- Mg<sub>3</sub>CdTe<sub>4</sub> (P-43m, no. 215), tantalum substituting for magnesium, alloy with an ordered atomic arrangement: r2SCAN+rVV10 (remark: the spin is unsure) unpaired electron count at charge +3 0.0, unpaired electron count at charge +2 1, unpaired electron count at charge +1 2, unpaired electron count at charge 0 3, unpaired electron count at charge -1 2, μ_Ta in the PAW sphere at defect charge state q = +2 0.71 Bohr magnetons
- InAl3As4 (P-43m), Ba on In's site, an ordered alloy: r²SCAN unpaired electron count at charge +1 0.0, unpaired electron count at charge 0 1, unpaired electron count at charge -1 0.0